Calculated properties

DFT-r2SCAN predicts that double perovskite Cs2NaSmCl6 (at 6 GPa) has a magnetization M of 0.5 Bohr magnetons per atom.
DFT-PBEsol gives Zn2Ni12CuAg (space group Cmmm) (-1.5% biaxial strain in the (001) plane) a magnetization M of 0.3 Bohr magnetons per atom.
DFT-r2SCAN predicts that MnRuPtGa (space group No. 160) has a magnetization M of 0.0 Bohr magnetons per atom.
DFT-r2SCAN gives Ni2Pd8Ga (space group No. 12) a magnetization M of 0.3 Bohr magnetons per atom.
DFT-HSE06 gives Ta4ZrFe5 (space group No. 123) (at 6 GPa) a magnetization M of 0.5 Bohr magnetons per atom.
vdW-DF-cx predicts that α-oxygen (space group No. 12) (at 3 GPa) has a magnetization M of 1.0 Bohr magnetons per atom.
DFT-r2SCAN gives Ca2CrO4 (space group No. 139) a magnetization M of 0.3 Bohr magnetons per atom.
DFT (LDA) predicts that FeMnO3 (space group No. 11) (at 12 GPa) has a magnetization M of 1.4 Bohr magnetons per atom.
OFR2 gives MnCo2Si (space group No. 225) (on the lattice of MnRh2Si) a magnetization M of 1.3 Bohr magnetons per atom. Experimentally, unstrained MnCo2Si (L2_1 Heusler, Fm-3m) has a saturation moment per atom of 1.25 μB.
DFT-r2SCAN gives layered lithium nickel dioxide (space group No. 166) (at 8 GPa) a magnetization M of 0.2 Bohr magnetons per atom.
OFR2 predicts that Ti8Fe6IrRh (space group No. 139) has a magnetization M of 0.1 Bohr magnetons per atom.
DFT-r2SCAN gives NbCr4Al3 (space group P4/mmm) a magnetization M of 1.2 Bohr magnetons per atom.